DFT results

DD-RSH-CAM gives B on Sn's site in rutile SnO2 (P42/mnm) (remark: this method missed its lab check) a maximum stable charge state, q_max of 3 e and a lower end of the stable charge-state range of -1 e.
r²SCAN with HSE06 band edges predicts that the point defect Bi_Si in alpha-Si₃N₄ (at the 6c position, 4 × N at ⟨d⟩ = 1.74 Å) (remark: a further charge may be stable; this method missed its lab check) has a maximum stable charge state, q_max of 1 e.
hybrid DFT (HSE06) predicts that the point defect S_Ge in zinc-blende Ge₀.₅Si₀.₅ (F-43m, no. 216) (remark: a further charge may be stable) has a maximum stable charge state, q_max of 2 e and a lower end of the stable charge-state range of 0.00 e.
DD-RSH-CAM gives In on Si's site in diamond cubic Si (Fd-3m) (remark: a further charge may be stable; this method missed its lab check) a maximum stable charge state, q_max of 0.00 e and a lower end of the stable charge-state range of -1 e.
DD-RSH-CAM gives substitutional vanadium on the aluminum site in wurtzite AlN (P6₃mc, no. 186) (remark: this method missed its lab check) a maximum stable charge state, q_max of 2 e and a lower end of the stable charge-state range of -1 e.
dielectric-dependent range-separated hybrid r²SCAN predicts that Si_ad on free-standing ML 2H-MoS₂ has a highest thermodynamically stable charge state of 2 e and a lowest accessible stable charge state q of 0.00 e.
r²SCAN with HSE06 band edges gives the point defect Bi_C in cubic diamond (C) (remark: this method missed its lab check) a maximum stable charge state, q_max of 1 e and a lower end of the stable charge-state range of -1 e.
hybrid DFT (HSE06) gives Sn on Y's site in rhombohedral YOF (R-3m) (remark: this method missed its lab check) a maximum stable charge state, q_max of 1 e and a lower end of the stable charge-state range of -1 e.
r²SCAN with HSE06 band edges predicts that the point defect Liᵢ in alpha-Ga₂O₃ (R-3c, no. 167) (remark: a lower state may be missing) has a maximum stable charge state, q_max of 1 e and a lower end of the stable charge-state range of 0.00 e.
DD-RSH-CAM predicts that the point defect Bᵢ in α-As₂Se₃ (remark: a charge may not be stable; a lower state may be missing; this method missed its lab check) has a maximum stable charge state, q_max of 3 e.
hybrid DFT (HSE06) gives Ag on Si's site in 3C-SiC (F-43m) a maximum stable charge state, q_max of 1 e.
hybrid DFT (HSE06) predicts that the point defect Ge_Sb in zinc-blende AlSb (remark: not checked against measurements) has a maximum stable charge state, q_max of 0.00 e and a lower end of the stable charge-state range of -1 e.
hybrid DFT (HSE06) gives Cu on In's site in In3AlAs4 (P-43m) (an ordered alloy) (remark: this method missed its lab check) a maximum stable charge state, q_max of 0.00 e and a lower end of the stable charge-state range of -2 e.
hybrid DFT (HSE06) gives the point defect Nᵢ in cubic GaP (remark: a lower state may be missing; this method missed its lab check) a maximum stable charge state, q_max of 1 e and a lower end of the stable charge-state range of -1 e.
r²SCAN+rVV10 with HSE06 band edges predicts that interstitial Ta in ZnTe (F-43m) (remark: a lower state may be missing) has a maximum stable charge state, q_max of 2 e.
DD-RSH-CAM gives the point defect Na_Ge in tetragonal ordered Ge₀.₂₅Si₀.₇₅ (P-4m2, no. 115) (ordered alloy) (remark: a further charge may be stable; this method missed its lab check) a maximum stable charge state, q_max of 1 e.
r²SCAN with HSE06 band edges predicts that the point defect Mo_Hf in orthorhombic HfO₂ (Pca2₁, no. 29) has a maximum stable charge state, q_max of 2 e and a lower end of the stable charge-state range of -4 e.
r²SCAN+rVV10 with HSE06 band edges predicts that B on Sb's site in orthorhombic Sb2Se3 (Pnma) (on the 4c site with 6 Se neighbours at a mean 2.95 Å) (remark: a further charge may be stable; a charge may not be stable) has a maximum stable charge state, q_max of 0.00 e.
r²SCAN+rVV10 with HSE06 band edges predicts that the point defect C_Sb in zinc-blende InSb (remark: this method missed its lab check) has a maximum stable charge state, q_max of 0.00 e and a lower end of the stable charge-state range of -1 e.
hybrid DFT (HSE06) predicts that the point defect Li_Cd in zinc-blende CdS (remark: not checked against measurements) has a maximum stable charge state, q_max of 1 e and a lower end of the stable charge-state range of -1 e.
hybrid DFT (HSE06) gives interstitial Ni in zinc-blende AlP (F-43m) (remark: a lower state may be missing; a further charge may be stable; this method missed its lab check) a maximum stable charge state, q_max of 1 e and a lower end of the stable charge-state range of 0.00 e.
r²SCAN with HSE06 band edges predicts that the point defect Cl_N in monoclinic ordered In₀.₁₂₅Al₀.₈₇₅N (Cm, no. 8) (ordered compound, not a random alloy, Wyckoff site 2a, 4 × Al at d_avg = 1.94 Å) (remark: a lower state may be missing; a further charge may be stable) has a maximum stable charge state, q_max of 2 e and a lower end of the stable charge-state range of 1 e.
r²SCAN+rVV10 with HSE06 band edges gives the point defect Si_Sb in zinc-blende GaSb (remark: this method missed its lab check) a maximum stable charge state, q_max of 0.00 e and a lower end of the stable charge-state range of -1 e.
hybrid DFT (HSE06) gives interstitial vanadium inside the layer in free-standing monolayer 2H-MoSe2 (remark: a charge is only barely stable) a highest thermodynamically stable charge state of 1 e and a lowest accessible stable charge state q of -1 e.